DFT results

* fcc Cu(100) with a thin Ta capping layer prepared by melt-quenching, layer areal density 26 atoms/nm², average of 2 samples, 102 Å² in-plane cell: r2SCAN + Boltzmann transport (remark: this method missed its lab check; a learned potential made the layer; so thin a layer can crystallize, which makes the result depend on the cell) surface diffuseness 1 − p (0 = fully specular) 0.992, surface-scattering contribution to the resistivity–thickness product per surface, thick-film limit 11.32 μΩ cm nm
* clean, step-free C49 ZrSi2(110) surface terminated by Si, termination with the outermost layer 0.52 Å above the (Zr) layer beneath it, primitive surface unit cell: PBEsol + Boltzmann transport (remark: the same calculation in r2SCAN missed its lab check on pure metals; a lower electronic state was found but not used) surface diffuseness 1 − p (0 = fully specular) 0.711, resistivity increase due to surface scattering times film thickness, per surface, for thick films, averaged over the direction of current flow 38.78 μΩ cm nm, resistivity increase due to surface scattering times film thickness, per surface, for thick films carrying current along [001] 22.18 μΩ cm nm, resistivity increase due to surface scattering times film thickness, per surface, for thick films carrying current along [1-10] 55.58 μΩ cm nm, diffuse scattering fraction 1 - p before relaxation (0 for specular scattering) 0.694, dρ/d(1/t) per surface in the thick-film limit for specularity parameter p = 0 54.54 μΩ cm nm